H-passivated Si(111) with a single H on every outermost Si atom, reaction Si-H* + SiH2(NEt2)2 → Si-SiH2(NEt2)* + HNEt2 (ligand exchange on a hydrogen-ended surface), calculated in a cell of 1.15 square nanometers by HSE06-D3(BJ)//r2SCAN+rVV10 with a ωB97M-V cluster correction (remark: not checked against measurements) → E_ads before reaction (negative = bound) -0.69 eV, overall reaction energy ΔE (isolated reactants → isolated products) 0.20 eV, E(adsorbed products before desorption) − E(separated reactants) -0.19 eV, desorption energy of the gas-phase product 0.40 eV
bare (001) surface of C54-TiSi2, surface Ti atom (bonded to 7 Si, and to F and 2 C of the adsorbate; 0.2 Å above the adsorbate-free surface's top heavy atom) beside reacted hexafluorobutadiene (split into C4F3 (on Si and Ti) and 3 × F (on Ti)), surface coverage 0.64 nm⁻² by RPBE ΔSCF on r2SCAN+rVV10 geometries (remark: its lab check passed, but had no case like this; the thin slab distorts; the surface is metastable, as it has a lower form; its calibration, in a metal, may not carry over; other products may be lower) → Ti 2p3/2 core-level binding energy relative to EF (calibrated against one experimental peak) 454.49 eV
polar o-phase ZrO2 with Ge on 6.25% of cation sites, the dopants occupying neighbouring cation planes one after another, perpendicular to the Pca2_1 c axis, zero stress, Zr30Ge2O64 supercell, lowest-energy unconstrained polarization switching path found for 32 formula units by r2SCAN+rVV10 → volume per cation site (TS) 33.94 Å3, computed electronic band gap (at the transition state) 4.4 eV
atomic N adsorbed on Ru(0001) by RPBE//rev-vdW-DF2 (remark: the same calculation in rev-vdW-DF2 missed its lab check) → energy of formation from NH3(g) and H2(g) 0.05 eV
melt-quenched amorphous InGaZnO4 (quench rate 3 K/ps), O atom (bonded to 1 In, 1 Ga and 1 Zn at 1.81 to 2.20 Å), melt-quench model no. 1, without defects by r2SCAN with semicore states (remark: such values missed their lab check; a learned potential made the glass; the sign means little, as η is near 1) → ¹⁷O quadrupolar coupling constant C_Q 4.56 MHz
gaseous Ir(Me-amd)(CO)2, Me-amd: N,N'-dimethylacetamidinato by PBE0-D3(BJ) → dipole moment μ 5.13 D, energy of the highest occupied molecular orbital -5.95 eV, computed HOMO–LUMO gap 4.58 eV, zero-point vibrational energy (ZPVE) 392.1 kJ/mol, S⦵(298 K) 492 J/(mol K), harmonic wavenumber of the most intense infrared absorption 2081 cm⁻¹
gas-phase dissociation Ru(Me-amd) → Ru + Me-amd, Me-amd: N,N'-dimethylacetamidinato by PBE0-D3(BJ)//ωB97X-D3(BJ) (remark: not checked against measurements; a ground state's spin is unsure; an atom's spin-orbit lowering may be too small) → BDE at 0 K 2.67 eV
a-HfO2 slab with 6.7 surface OH per nm², dichlorobis(cyclopentadienyl)hafnium adsorbed on a full inhibitor layer of butanethiol (bound by BuSH + OH* → C4H9S* + H2O; 3.3 per nm²), cell footprint 1.19 nm² by ωB97M-V//r2SCAN+rVV10 (remark: not checked against measurements; one patch of a glass that a learned potential made) → adsorption energy of the intact molecule, negative when bound -0.97 eV
TiC (titanium carbide) (space group Fm-3m), Zn replacing C, rich conditions defined by equilibrium with the elemental solids or by vacancy formation energies falling to zero, other intermetallic or compound phases disregarded by optB86b-vdW on r2SCAN geometries (remark: not checked against measurements) → Zn impurity formation energy in the Ti-rich limit, referenced to bulk Zn 2.50 eV, Zn impurity formation energy in the C-rich limit, referenced to bulk Zn 3.36 eV
Si-terminated tetragonal MoSi2(112) with subsurface interstitial S, 1.2 × 10¹⁴ S atoms/cm², most stable position in the 2.15–4.3 Å depth range by r2SCAN+rVV10 on rescaled rev-vdW-DF2 geometries (remark: the same calculation in rev-vdW-DF2 missed its lab check on pure metals; metastable, as a structure with a displaced host atom lies over 1 eV lower) → ΔE_abs of S vs. gas-phase H2S − H2 (negative = exothermic) 5.73 eV, relative energy (on-surface sulfur taken as zero) 7.06 eV
c-boron nitride, Cu replacing B, charge-state-specific ground-state geometry by DD-r2SCAN (remark: not checked against measurements) → principal value of the isotropic elastic dipole tensor, P, for q = -2 and EF = E_VBM (positive = expansive) 26.2 eV
amorphous In-Ga-Zn oxide (In:Ga:Zn = 2:1:1), Ga atom (bonded to 4 O at 1.81 to 1.91 Å), defect-free, quenched sample 1 by LAK on r2SCAN geometries (remark: such values missed their lab check; a learned potential made the glass) → ⁷¹Ga C_Q 16.9 MHz
the reaction CH2CCH* → CH2C* + CH* on Al/Sc-terminated Al3Sc(111) by optB88-vdW//rev-vdW-DF2 (remark: not checked against measurements) → ΔE_rxn (species adsorbed separately) 0.20 eV
Ba-doped polar orthorhombic ZrO2 (Pca2₁) with Ba on 3.12% of cation sites and charge-compensating vacancies on 1.56% of O sites, epitaxially strained to the (001) plane of the polar phase at +2% biaxial strain, in its own lowest-energy orientation, single Zr31BaO63 SQS by DFT-PBEsol (remark: not checked against measurements) → energy relative to the polar o-phase (Pca2_1) film -14.1 meV per formula unit
anatase-type TiO2 with a clean exposed (101) plane, ordered monolayer of the thiol C11H24S (R-SH → RS* + H*, R = undecyl, H* on a surface anion), 3.45 molecules/nm², 2 per cell by optB88-vdW on rev-vdW-DF2 geometries (remark: not checked against measurements; protons moved, so the layer isn't quite the equation's product) → monolayer formation energy per molecule from the uncoated substrate and the vapor (negative values favorable) -2.01 eV
amorphous InGaZnO_x (In/Ga/Zn molar ratio 3/1/1), O atom (bonded to 3 In and 1 Ga at 2.13 to 2.27 Å), melt-quench model no. 2, without defects by DFT-r2SCAN (remark: such values missed their lab check; a learned potential made the glass) → ¹⁷O quadrupolar coupling constant C_Q 1.97 MHz, quadrupolar asymmetry 0.22